{"compound": "amorphous InGaZnO4", "system": "O atom (bonded to 2 In, 1 Ga and 1 Zn; 2.71 Å from the defect) at an O vacancy holding one H (charge -1; as H on metal; the missing O was bonded to 1 In, 1 Ga and 1 Zn; nearest metals Zn at 2.0 Å, In at 2.1 Å, Ga at 2.2 Å, Ga at 2.6 Å and Ga at 2.9 Å)", "method": "r2SCAN", "remark": "not checked against measurements; a learned potential made the glass; it may ionize in a larger cell; metals trap two of the electrons, and in HSE06 such forms are almost never as stable as charge +1; without the cell's charged background, about 0.2 eV higher per unit of positive charge; with the core hole its sign may differ", "initial-state O 1s core-level binding energy shift relative to the O average in the defect-free film [eV]": 0.03, "initial-state O 1s core-level binding energy shift relative to the same atom in the defect-free structure [eV]": 0.02}
{"compound": "the reaction Ru(C6H6)(tmm)* → Ru(CH2C(CH)CH2)(C6H6)* + H* on Ru(0001) precovered with 12.6 O per nm²", "system": "1.59 nm² cell, tmm: trimethylenemethane", "method": "optB88-vdW//rev-vdW-DF2", "remark": "the same calculation in rev-vdW-DF2 missed its lab check on clean surfaces' barriers; the barrier may be too low, as DFT didn't follow the whole path; it binds differently on the clean surface; the clean surface's cell may differ in width", "change in transition-state energy from the clean surface, with both energies relative to the gas [eV]": 1.05}